aluminium (space group Fm3̄m), brittle cleavage on a (111) plane containing an interstitial nitrogen layer, nitrogen sheet concentration 3.63/nm², equivalent to 1 in every 4 primitive planar cells, neutral supercell, split at an interlayer distance of 2.30 Å
functional: PBEsol on rescaled r²SCAN geometries
remark: not checked against measurements
change in relaxed work of separation per N atom (bulk-to-surface segregation energy, negative if embrittling): -0.33 eV
change in relaxed work of separation ΔW_sep/W_sep,0 relative to the pure crystal: -9.6 %
relaxed work of separation W_sep (both surfaces combined): 1.766 J/m2

elemental silicon (space group Fd3̄m), brittle cleavage on a (111) plane containing an interstitial nitrogen layer, nitrogen sheet concentration 1.95/nm², equivalent to 1 in every 4 primitive planar cells, neutral supercell, split at an interlayer distance of 2.36 Å
functional: r2SCAN
remark: not checked against measurements; may depend on the slab's thickness; less certain, as the guest may lift the face's reconstruction
change in relaxed work of separation per N atom (bulk-to-surface segregation energy, negative if embrittling): -1.57 eV
change in relaxed work of separation ΔW_sep/W_sep,0 relative to the pure crystal: -16.2 %
relaxed work of separation W_sep (both surfaces combined): 2.54 J/m2

cobalt metal (space group P6₃/mmc), brittle cleavage on a (0001) plane containing an interstitial nitrogen layer, nitrogen sheet concentration 4.78/nm², equivalent to 1 in every 4 primitive planar cells, neutral supercell, split at an interlayer distance of 1.98 Å
functional: r²SCAN+rVV10 on rescaled PBEsol geometries
remark: not checked against measurements
change in relaxed work of separation per N atom (bulk-to-surface segregation energy, negative if embrittling): -0.71 eV
change in relaxed work of separation ΔW_sep/W_sep,0 relative to the pure crystal: -10.6 %
relaxed work of separation W_sep (both surfaces combined): 4.53 J/m2

aluminium nitride (space group P6₃mc), brittle cleavage on a (101̄0) plane containing an interstitial nitrogen layer, hexagonal wurtzite, 1.62 nitrogen atoms per square nanometer, equivalent to 1 in 4 planar primitive cells, uncharged cell, parted where the atomic planes lie 1.79 Å apart, aluminum and nitrogen topmost on both new surfaces
functional: PBEsol on rescaled r²SCAN geometries
remark: not checked against measurements; may depend on the slab's thickness
change in relaxed work of separation per N atom (bulk-to-surface segregation energy, negative if embrittling): -2.13 eV
change in relaxed work of separation ΔW_sep/W_sep,0 relative to the pure crystal: -11.7 %
relaxed work of separation W_sep (both surfaces combined): 4.14 J/m2